compound	system	theory	remark	ΔH_298 with respect to the isolated reactants [kJ mol⁻¹]
the product complex of the gas-phase protolysis Ti(N(CH3)2)4 + (CH3)3CNH2 → Ti((CH3)3CNH)(N(CH3)2)3 + HN(CH3)2	singlet	ωB97M-V//ωB97X-D3(BJ)	not checked against measurements	-31.6
reactant-side complex (gas-phase protolysis, Rh(CH₃O)₂Cl + CH₃OH → Rh(CH₃O)₃ + HCl)	in the singlet electronic state	ωB97M-V//ωB97X-D3(BJ)	not checked against measurements	-67.5
reactant complex of the gas-phase oxygen transfer Mo(EtCp)2 + N2O → MoO(EtCp)2 + N2	total spin 1	PBE0-D3(BJ)//ωB97X-D3(BJ)	not checked against measurements	-8.9
reactant adduct in the vapor-phase ligand-exchange step WH₂Cl₃ + AlH₃ → WH₃Cl₂ + AlH₂Cl	total electron spin 1/2	PBE0-D3(BJ)//ωB97X-D3(BJ)	not checked against measurements; a structure keeps a stray imaginary mode; strong spin-orbit coupling is left out	-124.2
product complex of the gas-phase protolysis ScCp2Cl + HI → ScCpClI + CpH	in the singlet electronic state	r²SCAN-D4//ωB97X-D3(BJ)	not checked against measurements	-65.8
product complex of the gas-phase protolysis Rh(CH2CHCHCH2)Cp + CH3SH → Rh(CH2CHCHCH2)(CH3S) + CpH	in the singlet electronic state	ωB97M-V//ωB97X-D3(BJ)	not checked against measurements	32.8
the reactant complex of the gas-phase ligand exchange MoH2Cl2 + SiH4 → MoH3Cl + SiH3Cl	triplet	ωB97M-V//ωB97X-D3(BJ)	not checked against measurements	-24.9
product complex of the gas-phase ligand exchange AlH(CH3)2 + Al(N(CH3)2)3 → Al(N(CH3)2)(CH3)2 + AlH(N(CH3)2)2	in the singlet electronic state	PBE0-D3(BJ)//ωB97X-D3(BJ)	not checked against measurements	-247.0
the reactant complex of the gas-phase ligand exchange Ni(tmeda)Cl2 + Al(C2H5)3 → Ni(tmeda)(C2H5)Cl + Al(C2H5)2Cl	triplet; tmeda: tetramethylethylenediamine	PW6B95-D3(BJ)//ωB97X-D3(BJ)	not checked against measurements	-101.6
the product complex of the gas-phase ligand exchange MoO2(acac)2 + SiH(CH3)3 → MoH(O)2(acac) + Si(CH3)3(OC(CH3)(CHC(CH3)(O)))	singlet; acac: acetylacetonate	ωB97M-V//ωB97X-D3(BJ)	not checked against measurements	-11.3
the product complex of the gas-phase ligand exchange InF3 + SnCl4 → InClF2 + SnCl3F	singlet	PW6B95-D3(BJ)//ωB97X-D3(BJ)	not checked against measurements	-140.2
ligand-exchange intermediate for NiCl₂(g) + Ga(CH₃)₃(g) → Ni(CH₃)Cl(g) + Ga(CH₃)₂Cl(g)	spin triplet, original bonds retained alongside the new ones	ωB97M-V//ωB97X-D3(BJ)	not checked against measurements	-90.6
reactant-side complex (gas-phase protolysis, NbCl₅ + CH₃SH → Nb(CH₃S)Cl₄ + HCl)	in the singlet electronic state	PW6B95-D3(BJ)//ωB97X-D3(BJ)	not checked against measurements	-69.4
reactant complex of the gas-phase reaction Hf(CH3O)3Cp + cyclo[NHSiH2NHSiH2] → Hf(NHSiH2NHSiH2OCH3)(CH3O)2Cp	singlet; second reactant: a molecular model of a silazane ring of two Si; surface modeled: silicon nitride	r²SCAN-D4//ωB97X-D3(BJ)	not checked against measurements; a structure keeps a stray imaginary mode	-29.8
reactant-side complex (gas-phase insertion, MoO₂Cl₂ + GeH₂ → MoO₂(GeH₂Cl)Cl)	in the singlet electronic state	PBE0-D3(BJ)//ωB97X-D3(BJ)	not checked against measurements	-96.4
post-reactive complex for RuH(O)F₃ + SiH₄ → RuH₂(O)F₂ + SiH₃F (ligand exchange, gas phase)	in the singlet electronic state	PW6B95-D3(BJ)//ωB97X-D3(BJ)	not checked against measurements; a species has a lower, rearranged form	-178.8